substrate-free Hf0.5Zr0.5O2 film 2 cation layers thick, cut parallel to the (001) plane of the monoclinic P21/c crystal, Hf/Zr alternating plane by plane, after adsorption of 2 H2O per side per 27 Å² cell by one-shot HSE06 on r2SCAN+rVV10 orbitals and geometries (remark: the same calculation in r2SCAN+rVV10 missed its lab check) -> surface energy (mean of both faces, relative to the crystal and free H2O at 0 K) 0.05 J m⁻², adsorption energy per H2O relative to the bare film (negative if favorable) -1.429 eV
Si on Cu's site in amorphous Cu50Ta50, mean over sites by RPBE on r2SCAN geometries (remark: the same calculation in r2SCAN missed its lab check; a learned potential made the glass; only 2 sites gave a value; sites were chosen for an easy hop of the host's atom) -> vacancy-mechanism activation energy referenced to Cu self-diffusion, ΔEm − Eb with Eb positive for attraction -0.05 eV
zinc blende SiC, vanadium substituting for C, q = +3, V displaced from the lattice site on relaxation, similar to a vacancy–interstitial complex by DFT-PBEsol -> 7th shortest V···Si contact distance among Si atoms adjacent to V or to its initial position 3.50 Å, V–Si bond-stretching force constant (7th closest Si atom among the neighbours of V and of its original site) -1.8 eV/Å²
AlF + H channel of gas-phase AlHF dissociation by PBE0-D3(BJ)//ωB97X-D3(BJ) (remark: not checked against measurements) -> dissociation energy at 0 K 1.44 eV
the product complex of the gas-phase ligand exchange WF6 + AlH(CH3)2 → WHF5 + Al(CH3)2F, singlet by ωB97X-D3(BJ) -> r(Al–F) for the bond made in the reaction 1.84 Å, Mayer bond order of the Al–F bond formed in the reaction 0.55
reaction 2 Ru(EtCp)2(g) + 3 SiH2I2(g) → Ru2Si3(s) + 4 cyclo[C(CHCH3)CHCHCHCH](g) + 5 H2(g) + 3 I2(g) by RPBE//rev-vdW-DF2 (remark: this method missed its lab check, putting depositions too far uphill) -> electronic energy change of the reaction, ΔE 5.06 eV, thermodynamic driving force as ΔG of reaction at 200 °C, each gas at 1 bar -0.27 eV, thermodynamic driving force as ΔG of reaction at 300 °C, each gas at 1 bar -1.23 eV, thermodynamic driving force as ΔG of reaction at 400 °C, each gas at 1 bar -2.19 eV
one Na atom on unsupported monolayer h-BN with one missing B atom, at the top of the penetration barrier by r2SCAN+rVV10 -> atom–sheet distance, measured from the sheet's mid-plane 0.06 Å, Bader charge of Na 0.83 e, Hirshfeld spin moment of Na 0.07 μB, net spin moment 2 μB, nearest-neighbour Na–N distance 1.99 Å, nearest-neighbour Na–B distance 2.50 Å
gaseous TaCl(OH), name: chloro(hydroxo)tantalum by ωB97X-D3(BJ) (remark: a ground state's spin is unsure) -> Ta Hirshfeld charge 0.37 e, Cl Hirshfeld charge -0.23 e, sum of Hirshfeld atomic charges over the OH ligand -0.15 e, Hirshfeld atomic spin population of tantalum 2.95, Hirshfeld atomic spin population of chlorine 0.03, spin population (Hirshfeld) of the hydroxido ligand 0.02
bare Cu(111), TaCl5 adsorbed on a full inhibitor layer of aniline (bound by aniline → C6H6N* + ½ H2; 5.4 per nm²), 1.48 nm² cell by r2SCAN+rVV10 (remark: not checked against measurements) -> adsorption energy for molecular (undissociated) adsorption, negative if favorable -0.39 eV
Pt_1 on clean InP(110) by r2SCAN+rVV10 (remark: this method missed its lab check on barriers; the adatom is metastable, as it's lower once it enters or rearranges the surface; it may sink or react before it hops) -> adatom migration barrier for hopping in the most favorable direction 0.741 eV, hopping diffusion barrier along the second easiest direction 1.191 eV
amorphous In-Zn-O with In:Zn = 1:3, quenched structure 3, no defects by r2SCAN ΔSCF (remark: such values missed their lab check; a learned potential made the glass) -> change in the average core-level separation Eb(O 1s) − Eb(In 3d) compared with the In2O3 crystal 0.03 eV, change in the average core-level separation Eb(O 1s) − Eb(Zn 2p) compared with the ZnO crystal -0.46 eV
SiF(ads) on W(110), periodic surface cell of 1.14 square nanometres by rev-vdW-DF2 (remark: a forced packing, past saturation) -> mean energy of formation per adspecies at a surface density of 14.1 nm⁻², relative to HF(g), SiH4(g) and H2(g) -1.95 eV